{"compound": "Eu3Hf3Sb4", "space_group": "P-31m", "method": "DFT-r2SCAN", "calculated density [g cm⁻³]": 8.46, "ΔE vs. competing phases [meV atom⁻¹]": 184, "atomization energy per atom [eV per atom]": 4.34, "DOS(EF) [per eV per atom]": 0.55}
{"compound": "BaSe", "space_group": "Immm", "expt.": "BaSe (Fm-3m): cohesive energy = 191 kcal/mol (298 K); BaSe (cubic, Fm-3m): density = 5.02 g/cm³ (298 K)", "method": "r2SCAN+rVV10", "calculated density [g cm⁻³]": 5.54, "ΔE vs. competing phases [meV atom⁻¹]": 142, "atomization energy per atom [eV per atom]": 4.72}
{"compound": "triclinic Cu5AlO3S", "space_group": "P1", "method": "r2SCAN+rVV10", "calculated density [g cm⁻³]": 6.18, "ΔE vs. competing phases [meV atom⁻¹]": 85, "atomization energy per atom [eV per atom]": 4.70, "DOS(EF) [per eV per atom]": 0.11}
{"compound": "monoclinic NiW2O7", "space_group": "C2/c", "method": "r2SCAN+U+rVV10", "calculated density [g cm⁻³]": 8.00, "ΔE vs. competing phases [meV atom⁻¹]": 27}
{"compound": "trigonal Li2CoO2", "space_group": "P-3m1", "method": "r2SCAN+U", "calculated density [g cm⁻³]": 4.07, "ΔE vs. competing phases [meV atom⁻¹]": 6}
{"compound": "orthorhombic MgGa2GeO6", "space_group": "Imma", "method": "DFT-r2SCAN", "calculated density [g cm⁻³]": 5.36, "ΔE vs. competing phases [meV atom⁻¹]": 45, "atomization energy per atom [eV per atom]": 5.01}
{"compound": "orthorhombic TiBN2", "space_group": "Amm2", "method": "DFT-r2SCAN", "calculated density [g cm⁻³]": 3.68, "ΔE vs. competing phases [meV atom⁻¹]": 81, "atomization energy per atom [eV per atom]": 6.69, "DOS(EF) [per eV per atom]": 0.19}
{"compound": "orthorhombic Cs15Au16", "space_group": "Pmm2", "method": "DFT-r2SCAN", "calculated density [g cm⁻³]": 6.70, "ΔE vs. competing phases [meV atom⁻¹]": 48, "atomization energy per atom [eV per atom]": 2.41, "DOS(EF) [per eV per atom]": 0.21}
{"compound": "triclinic GeSb2S7", "space_group": "P-1", "method": "r2SCAN+rVV10", "calculated density [g cm⁻³]": 3.41, "ΔE vs. competing phases [meV atom⁻¹]": 72, "atomization energy per atom [eV per atom]": 3.33}
{"compound": "Ga2Sn2O6(N2O2)", "space_group": "Pnnm", "method": "r2SCAN+rVV10", "calculated density [g cm⁻³]": 4.81, "ΔE vs. competing phases [meV atom⁻¹]": 257, "atomization energy per atom [eV per atom]": 4.62}
{"compound": "orthorhombic Y3Co13Al2", "space_group": "Cmmm", "method": "DFT-r2SCAN", "calculated density [g cm⁻³]": 7.06, "ΔE vs. competing phases [meV atom⁻¹]": 21, "atomization energy per atom [eV per atom]": 4.69, "DOS(EF) [per eV per atom]": 0.68}
{"compound": "tetragonal SrRhN2", "space_group": "P4/mmm", "method": "DFT-r2SCAN", "calculated density [g cm⁻³]": 5.14, "atomization energy per atom [eV per atom]": 4.53, "DOS(EF) [per eV per atom]": 0.289}
{"compound": "Ag2MnSe3S", "space_group": "Pmn21", "method": "r2SCAN+rVV10", "calculated density [g cm⁻³]": 5.64, "ΔE vs. competing phases [meV atom⁻¹]": 82, "atomization energy per atom [eV per atom]": 3.30, "DOS(EF) [per eV per atom]": 0.43}
{"compound": "monoclinic LaSc2NbS6", "space_group": "Cm", "method": "r2SCAN+rVV10", "calculated density [g cm⁻³]": 3.69, "ΔE vs. competing phases [meV atom⁻¹]": 80, "atomization energy per atom [eV per atom]": 5.83}
{"compound": "orthorhombic InWO4", "space_group": "Cmmm", "method": "r2SCAN+U", "calculated density [g cm⁻³]": 8.29, "ΔE vs. competing phases [meV atom⁻¹]": -34}
{"compound": "Mn6Fe17O32", "space_group": "P2/m", "method": "r2SCAN+U", "calculated density [g cm⁻³]": 4.90, "ΔE vs. competing phases [meV atom⁻¹]": 64}
{"compound": "monoclinic MgAl2TiO6", "space_group": "P21/c", "method": "DFT-r2SCAN", "calculated density [g cm⁻³]": 3.56, "ΔE vs. competing phases [meV atom⁻¹]": 49, "atomization energy per atom [eV per atom]": 6.29}
{"compound": "Ga2VO4", "space_group": "Imma", "method": "r2SCAN+U+rVV10", "calculated density [g cm⁻³]": 5.82, "DOS(EF) [per eV per atom]": 0.045}
{"compound": "rhombohedral CaNi3Se4", "space_group": "R-3m", "method": "DFT-r2SCAN", "calculated density [g cm⁻³]": 6.01, "ΔE vs. competing phases [meV atom⁻¹]": 87, "atomization energy per atom [eV per atom]": 4.02}
{"compound": "2H-MoS2", "expt.": "density = 5060 kg/m³ (hexagonal, 298 K)", "method": "rev-vdW-DF2", "calculated density [g cm⁻³]": 4.95, "ΔE vs. competing phases [meV atom⁻¹]": -291}
{"compound": "rhombohedral MgZn2Be2Te5", "space_group": "R3m", "method": "r2SCAN+rVV10", "calculated density [g cm⁻³]": 5.03, "atomization energy per atom [eV per atom]": 3.10}
{"compound": "Al2B5", "space_group": "P21/m", "method": "DFT-r2SCAN", "calculated density [g cm⁻³]": 2.92, "ΔE vs. competing phases [meV atom⁻¹]": 23, "atomization energy per atom [eV per atom]": 5.49, "DOS(EF) [per eV per atom]": 0.14}
{"compound": "rhombohedral CsLiMgH4", "space_group": "R3m", "method": "DFT-r2SCAN", "calculated density [g cm⁻³]": 2.71, "ΔE vs. competing phases [meV atom⁻¹]": 30, "atomization energy per atom [eV per atom]": 2.25}
{"compound": "hexagonal Lu2MoFe3", "space_group": "P63/mmc", "method": "DFT-r2SCAN", "calculated density [g cm⁻³]": 10.28, "ΔE vs. competing phases [meV atom⁻¹]": 72, "atomization energy per atom [eV per atom]": 4.69, "DOS(EF) [per eV per atom]": 1.00}